Cr-segregated Mo(001)/TiN(001) coincidence interface, Γ = 1/0.79 atoms/nm², 8:9 interface supercell, twisted by 45°, TiN lattice strained -0.7% and -0.7% / PBEsol (remark: not checked against measurements; an idealized interface, with no sites tried inside the TiN) / segregation energy at the most stable site, relative to a substitutional site in bulk Mo (negative = favorable segregation): -0.80 eV